Computed values

gas-phase reaction Co(MeCp)2 → Co(MeCp) + MeCp; PBE0-D3(BJ) (remark: a ground state's spin is unsure); shortest Co-C bond length to the leaving ligand in the reactant: 2.079 Å; longest Co-C contact to the leaving ligand before dissociation, in the reactant: 2.129 Å; total Wiberg-Mayer bond order to the dissociating ligand: 1.23; sum of Bader atomic charges over the leaving ligand in the reactant: -0.37 e; non-ZPE-corrected dissociation energy to fragments in their unrelaxed geometries: 379 kJ/mol